DFT-r2SCAN predicts that Sc$_{4}$TiAl (Cmmm) has an avg. Bader charge (Sc) of 0.73 e, an avg. Bader charge (Ti) of -0.76 e and an avg. Bader charge (Al) of -2.16 e. DFT-r2SCAN gives Ca7Sb3O2 (I4/mmm) an avg. Bader charge (Ca) of 1.38 e, an avg. Bader charge (Sb) of -2.19 e and an avg. Bader charge (O) of -1.55 e. DFT-r2SCAN gives Ti$_{2}$Nb$_{10}$InSn$_{3}$ (Pmmm) an avg. Bader charge (Ti) of 0.82 e, an avg. Bader charge (Nb) of 0.26 e, an avg. Bader charge (In) of -1.06 e and an avg. Bader charge (Sn) of -1.05 e. r2SCAN+rVV10 gives C11H12Cl3NO3 (P-1) an avg. Bader charge (C) of 0.34 e, an avg. Bader charge (H) of 0.15 e, an avg. Bader charge (O) of -1.21 e, an avg. Bader charge (N) of -1.33 e and an avg. Bader charge (Cl) of -0.18 e. DFT-r2SCAN predicts that Ti2VMo5 (I4/mmm) has an avg. Bader charge (Ti) of 1.12 e, an avg. Bader charge (V) of 0.62 e and an avg. Bader charge (Mo) of -0.57 e. r2SCAN+rVV10 gives C$_{5}$H$_{3}$AgBrNO$_{3}$S (C2/c) an avg. Bader charge (Ag) of 0.69 e, an avg. Bader charge (C) of 0.19 e, an avg. Bader charge (O) of -1.38 e, an avg. Bader charge (N) of -1.28 e, an avg. Bader charge (H) of 0.13 e and an avg. Bader charge (S) of 3.42 e. DFT-r2SCAN predicts that TiIrZn3 (P21/m) has an avg. Bader charge (Ti) of 1.49 e, an avg. Bader charge (Ir) of -1.53 e and an avg. Bader charge (Zn) of 0.01 e. DFT-r2SCAN gives AuSbOS (P2$_{1}$) an avg. Bader charge (Au) of 0.14 e, an avg. Bader charge (Sb) of 1.71 e, an avg. Bader charge (O) of -1.28 e and an avg. Bader charge (S) of -0.56 e. r2SCAN+rVV10 predicts that LaSn2Bi (P4/mmm) has an avg. Bader charge (La) of 1.38 e, an avg. Bader charge (Sn) of -0.41 e and an avg. Bader charge (Bi) of -0.57 e. DFT-r2SCAN predicts that Hf$_{2}$Nb$_{2}$Al$_{3}$ (P6/mmm) has an avg. Bader charge (Hf) of 0.93 e, an avg. Bader charge (Nb) of -0.06 e and an avg. Bader charge (Al) of -0.58 e. DFT-r2SCAN gives PdZnInGa (Cm) an avg. Bader charge (Pd) of -0.71 e, an avg. Bader charge (Zn) of 0.13 e, an avg. Bader charge (In) of 0.41 e and an avg. Bader charge (Ga) of 0.17 e. DFT-r2SCAN predicts that Ir$_{6}$InB$_{5}$ (C2/m) has an avg. Bader charge (Ir) of -0.37 e, an avg. Bader charge (In) of 1.02 e and an avg. Bader charge (B) of 0.25 e.